Simulation summary

formula  symmetry  case  theory  average DOS within approximately ±0.4 eV of the Fermi level [states/eV per atom]
ordered Ta<sub>0.25</sub>Nb<sub>0.75</sub>Ni<sub>2</sub>Cu  Fmm2  at a pressure of 5 GPa  MS0  0.542
Ti<sub>4</sub>Mn<sub>3</sub>Fe intermetallic  P4/mmm  -  mBEEF  1.089